An In atom (neighbours O at 2.03, 2.14 and 2.27 Å; H at 1.94 Å; nearest metal In at 2.99 Å; 1.79 Å from the defect) at an O vacancy holding one H (charge 0; as H on metal; the missing O was bonded to 2 In and 2 Zn; nearest metals In at 1.8 Å, In at 2.2 Å, Zn at 2.3 Å, Zn at 2.5 Å and Ga at 4.0 Å) in a-InGaZnO4 (low density, 5.24 g/cc) was studied in HSE06 on r²SCAN geometries (remark: not checked against measurements; a learned potential made the glass; this method's Ga and In couplings were 30 to 70% too small in two measured radicals; the isotropic part lacks core polarization; this form is never the stable one in HSE06), where its isotropic ¹¹⁵In hyperfine coupling equals 983 MHz, its principal ¹¹⁵In hyperfine value (smallest in size) equals 950 MHz, its principal ¹¹⁵In hyperfine value (middle in size) equals 960 MHz and its principal ¹¹⁵In hyperfine value (largest in size) equals 1039 MHz.